We ran r2SCAN+rVV10 on Ba5BiP2 [I4/mcm] and found that its DOS at EF is 0.085 per eV per atom.

We ran r2SCAN+rVV10 on Ag3BrCl4 [Cc] and found that its net magnetic moment μ is 0.0 μB/atom.

When InGeSbO6 [P42nm] is calculated with r2SCAN, the formation energy relative to the convex hull is 46 meV atom⁻¹, the cohesive energy per atom is 4.58 eV/atom, the density is 6.69 g/cm3 and the formation energy with SOC is -1.703 eV/atom.

We ran r2SCAN on FeNi3Pt2 [Fmmm] and found that its mean atomic volume is 13 Å3/atom.

We ran r2SCAN on Mg2Ni3Ga [P63/mmc] and found that its reflectivity (450 nm) is 45 %, its reflectivity (550 nm) is 58 %, its reflectivity (633 nm) is 64 % and its reflectivity (650 nm) is 65 %.

When Co [Fm-3m] is calculated with r2SCAN, the calculated Eg is 0.0 eV. When it is measured, the band gap is 0 eV (A1, metallic, no gap).

We ran r2SCAN on V5Mo4 [I4/mmm] and found that its reflectivity (450 nm) is 57 %, its reflectivity (550 nm) is 61 %, its reflectivity (633 nm) is 60 % and its reflectivity (650 nm) is 60 %.

When Mg5Cu6Al [Immm] is calculated with r2SCAN, the E_form is -0.1 eV/atom.

When LaRh2Zn9 [I41/amd] is calculated with r2SCAN, the bulk modulus is 107 GPa.

We ran r2SCAN+rVV10 shifted to the HSE06 gap on C6H16Cl2N2Pd [Cc] and found that its direct absorption onset at α = 1 μm⁻¹ is 4.13 eV, its calculated absorption edge offset above Eg is 0.04 eV, its direct absorption onset at α = 10 μm⁻¹ is 4.23 eV, its direct absorption coefficient at 589 nm is 0.00 per μm and its photovoltaic efficiency limit of a 0.5 μm film from direct optical transitions is 0.0 %.

We ran r2SCAN+rVV10 on NaTlCl2 [R-3m] and found that its E_form is -1.6 eV/atom.

We ran r2SCAN+U on Ce3CCl5 [C2/c] and found that its formation energy relative to the convex hull is 0.0 meV atom⁻¹ and its density is 4.19 g/cm3.

When Fr5CuO2Te [P4/mmm] is calculated with r2SCAN+rVV10 shifted to the HSE06 gap, the calculated absorption edge offset above Eg is 1.61 eV, the direct absorption onset at α = 10 μm⁻¹ is 3.58 eV, the direct absorption coefficient at 589 nm is 0.053 per μm and the photovoltaic efficiency limit of a 0.5 μm film from direct optical transitions is 4.0 %.

When Mg3Ag5 [P4/mmm] is calculated with r2SCAN, the spectral width of the hyperbolic regime is 0.00 eV and the average interband dielectric loss factor ε″ over the 800–2500 nm band is 30.

We ran r2SCAN on Sr2RhPtSn4 [Amm2] and found that its calculated energy gap including spin-orbit interaction is 0.00 eV.

When Ti3PdZn4 [P4/mmm] is calculated with r2SCAN (remark: metallic, and in good metals electrons carry most of the heat), the ratio of bulk modulus to shear modulus is 2.69, the vl is 5.14 km/s, the transverse acoustic velocity is 2.56 km/s, the Debye velocity is 2.88 km/s, the ΘD is 347 K and the κ_min is 0.94 W/m·K.

We ran r2SCAN+U shifted to the HSE06 gap on Na2VSiO4(CO3) [P21/m] and found that its refractive index extrapolated to infinite wavelength is 1.69, its ε∞ is 2.86, its index of refraction n for 589 nm light is 1.73, its long-wavelength birefringence is 0.074, its refractive-index anisotropy at 589 nm is 0.074 and its Abbe number (νd) is 18.

When LiGdAuAl [F-43m] is calculated with r2SCAN, the mean combined spin moment of each Gd atom and the polarization it induces is 7.07 Bohr magnetons.

We ran HSE06 on Ni2S [Cmc21] and found that its calculated Eg is 0.0 eV.

When Pb5Ge3O11 [P3] is calculated with r2SCAN+SOC, the valence-band spin splitting is 0.00 meV, the conduction-electron spin splitting is 64 meV and the coefficient α of the linear-in-k spin splitting in the conduction band is 0.38 eV Å.

When Sc5Mg2Rh2Ga [P4/mbm] is calculated with r2SCAN, the ħω_p (intraband, unscreened) is 2.90 eV, the smallest principal value of unscreened ħω_p is 2.56 eV, the ħω of the lowest plasmon is 12.33 eV, the plasmonic FOM (−Re ε/Im ε) at 633 nm is 0.17, the solar absorptance at zero transmittance is 42 % and the fraction of daylight transmitted by a 10-nm-thick film is 31 %.

We ran r2SCAN+rVV10 on K4Ce3BiSe8 [R-3m] and found that its NN Bi–Se separation is 2.97 Å, its NN Ce–Se separation is 2.98 Å and its NN K–Se separation is 3.30 Å.

We ran r2SCAN+U+rVV10 on Cs2VCl6 [I4/mmm] and found that its E_form is -1.8 eV/atom.

When ordered Na0.8Li0.2Br [R-3m] is calculated with r2SCAN+rVV10, the basal-plane hole effective mass is 3.3 m₀ and the mh* along c is 3.3 m₀.

When Cs3As2F9 [P-3m1] is calculated with r2SCAN, the energy separation between the two highest valence bands is 2.80 eV.

We ran r2SCAN+rVV10 on C2H10Cl2N2Pt [P4/mnc] and found that its energy separation between the two highest valence bands is 0.00 eV.

When K2PbCl4F2 [C2/m] is calculated with r2SCAN+rVV10 shifted to the HSE06 gap, the refractive index extrapolated to infinite wavelength is 1.74, the ε∞ is 3.01, the index of refraction n for 589 nm light is 1.78, the long-wavelength birefringence is 0.146, the refractive-index anisotropy at 589 nm is 0.179 and the Abbe number (νd) is 20.

When Rb3AcO3 [Imma] is calculated with r2SCAN+rVV10, the E_form is -2.0 eV/atom.

We ran r2SCAN+U on La3AgMn4O12 [P2] and found that its DOS at EF is 0.12 per eV per atom.

When SrZnV2O7 [P21/c] is calculated with r2SCAN, the electron density-of-states effective mass is 3.5 m₀, the electron effective density of states (Nc) at 300 K is 1.6e+20 per cm³, the energy separation between the two lowest conduction bands is 0.01 eV, the hole effective mass mh* is 5.7 m₀, the hole DOS effective mass is 9.2 m₀ and the hole effective density of states (Nv) at 300 K is 7e+20 per cm³.

When Ac2WN4 [C2/m] is calculated with r2SCAN shifted to the HSE06 gap, the RI at 589 nm (close to the ab-plane normal) is 2.61, the refractive index nb at 589 nm is 2.65 and the index of refraction at 589 nm along a principal axis tilted 9° from a is 2.71.

We ran r2SCAN+U+rVV10 on K3Cu2PuCl9 [C2/m] and found that its average Bader charge of K is 0.89 e, its average Bader charge of Cu is 0.79 e, its average Bader charge of Pu is 2.10 e and its average Bader charge of Cl is -0.70 e.